YSc3O [P21/c] by r²SCAN => crystal density 3.85 g cm⁻³, energy relative to competing phases 79 meV per atom, cohesion energy 5.02 eV/atom, DOS at the Fermi level 0.64 per eV per atom
ThCr2Si2-type LaCo2Si2 [I4/mmm, no. 139] by r²SCAN => crystal density 6.40 g cm⁻³, energy relative to competing phases -67 meV per atom, cohesion energy 5.20 eV/atom, DOS at the Fermi level 0.58 per eV per atom